Simulation summary

Calculations on Au2 Bi1 In1 (space group Amm2) with PBEsol yield a density of states within about 0.4 eV of the Fermi energy of 0.384 states/eV per atom.
Calculations on Cu1 Pt1 W1 (space group P4/nmm) with r2SCAN yield a density of states within about 0.4 eV of the Fermi energy of 0.407 states/eV per atom.
With WC, we obtain for As1 In2 P1 (space group P4/mmm) ((1,1) superlattice) a density of states within about 0.4 eV of the Fermi energy of 0.523 states/eV per atom.
Calculations on Au1 Ni4 Sc1 (space group F-43m) with MS2 yield a density of states within about 0.4 eV of the Fermi energy of 0.835 states/eV per atom.
Calculations on Ga2 Sb1 Y1 (space group P4/mmm) with r2SCAN yield a density of states within about 0.4 eV of the Fermi energy of 0.353 states/eV per atom.
With rev-vdW-DF2, we obtain for Se4 Sn1 Ti1 (space group C2/m) a density of states within about 0.4 eV of the Fermi energy of 0.405 states/eV per atom.
Calculations on Mn1 Ni5 (space group Amm2) with HISS yield a density of states within about 0.4 eV of the Fermi energy of 0.247 states/eV per atom, an electron spin polarization in an energy window around EF of -21.61 % and a maximum atom-resolved spin moment of 3.991 Bohr magnetons.
With PBEsol+SOC, we obtain for Fe2PtPdSi2 (space group P4mm) a density of states within about 0.4 eV of the Fermi energy of 0.680 states/eV per atom, a maximum atom-resolved spin moment of 1.773 Bohr magnetons and a max. abs. orbital moment on a single atom of 0.046 Bohr magnetons.
Calculations on Ni2 Sc3 Ti1 (space group P4/mmm) with r²SCAN+SOC yield a density of states within about 0.4 eV of the Fermi energy of 0.945 states/eV per atom.
Calculations on La2PdPtGa2N2 (space group P-4m2) (1 + 1 superlattice) with BEEF-vdW yield a density of states within about 0.4 eV of the Fermi energy of 0.346 states/eV per atom.
With PBEsol, we obtain for Al1 B4 In1 (space group Pmmm) ((1,1) superlattice) a density of states within about 0.4 eV of the Fermi energy of 0.159 states/eV per atom.
Calculations on Fe4Co2MnNi (space group Pmmm) (1 + 1 superlattice) with PBEsol (remark: doubtful) yield a density of states within about 0.4 eV of the Fermi energy of 1.200 states/eV per atom, an electron spin polarization in an energy window around EF of -13.12 % and a maximum atom-resolved spin moment of 2.420 Bohr magnetons.
Calculations on B3 C3 W4 (space group C2/m) ((2,2) superlattice) with r2SCAN yield a density of states within about 0.4 eV of the Fermi energy of 0.311 states/eV per atom.
Calculations on Er2SbSe (space group R-3m) with HSE06 yield a density of states within about 0.4 eV of the Fermi energy of 0.365 states/eV per atom, an electron spin polarization in an energy window around EF of -11.28 % and a maximum atom-resolved spin moment of 3.020 Bohr magnetons.
With r²SCAN+D3(BJ), we obtain for LaZr2Si (space group Cmcm) a density of states within about 0.4 eV of the Fermi energy of 1.098 states/eV per atom.
Calculations on PdPtTe2 (space group P-3m1) (1 + 1 superlattice) with rev-vdW-DF2 yield a density of states within about 0.4 eV of the Fermi energy of 0.520 states/eV per atom.
Calculations on Co2 Ga2 Mn2 Ti1 Zr1 (space group P-4m2) ((1,1) superlattice) with PBEsol yield a density of states within about 0.4 eV of the Fermi energy of 1.058 states/eV per atom, an electron spin polarization in an energy window around EF of -60.99 % and a maximum atom-resolved spin moment of 0.901 Bohr magnetons.
Calculations on Pt3PdCoNiSi6 (space group Pm) with HSE12s yield a density of states within about 0.4 eV of the Fermi energy of 0.112 states/eV per atom.
Calculations on A15 Ta3Ge (space group Pm-3n) with r2SCAN yield a density of states within about 0.4 eV of the Fermi energy of 0.880 states/eV per atom.
With AM05, we obtain for Al1 Cd1 Rh4 Ti1 Zn1 (space group P4/mmm) ((1,1) superlattice) a density of states within about 0.4 eV of the Fermi energy of 0.274 states/eV per atom.
With mBEEF, we obtain for A15 Mo3Si (space group Pm-3n) a density of states within about 0.4 eV of the Fermi energy of 0.460 states/eV per atom.
With r2SCAN, we obtain for Al1 Ga1 Pt2 Rh1 (space group Cmmm) ((1,1) superlattice) (remark: doubtful: the k-mesh, or the interpolation on it, may be too coarse) a density of states within about 0.4 eV of the Fermi energy of 0.271 states/eV per atom.
With PBEsol, we obtain for Ag1 Hf2 Mg1 Pd2 Zr2 (space group P4mm) ((3,3) superlattice) a density of states within about 0.4 eV of the Fermi energy of 0.549 states/eV per atom.
Calculations on Ca2 Pt2 Zn1 (space group Immm) with TM yield a density of states within about 0.4 eV of the Fermi energy of 0.390 states/eV per atom.
With v2-sregTM, we obtain for S2 Ti1 (space group P6_3/mmc) a density of states within about 0.4 eV of the Fermi energy of 0.440 states/eV per atom.
With r2SCAN, we obtain for Se1 Te1 Zr2 (space group Pmc2_1) a density of states within about 0.4 eV of the Fermi energy of 0.395 states/eV per atom.
Calculations on P2 Ru3 (space group P-3m1) with HSE06 yield a density of states within about 0.4 eV of the Fermi energy of 0.360 states/eV per atom.
Calculations on Hf1 Ni4 Si4 Zr1 (space group Cmmm) ((1,1) superlattice) with r2SCAN yield a density of states within about 0.4 eV of the Fermi energy of 0.549 states/eV per atom.
With rev-vdW-DF2, we obtain for Al3 Cu1 Pt1 (space group P2/m) ((1,1) superlattice) a density of states within about 0.4 eV of the Fermi energy of 0.208 states/eV per atom.
With r2SCAN, we obtain for Cr3Mo3Si2 (space group R-3) (2 + 2 superlattice) a density of states within about 0.4 eV of the Fermi energy of 0.592 states/eV per atom.
Calculations on Hf2 Nb4 Sc1 Zr1 (space group Cmm2) ((1,1) superlattice) with PBEsol yield a density of states within about 0.4 eV of the Fermi energy of 1.450 states/eV per atom.
With HSE06, we obtain for Au1 Ta1 Zr2 (space group P4/mmm) a density of states within about 0.4 eV of the Fermi energy of 0.772 states/eV per atom.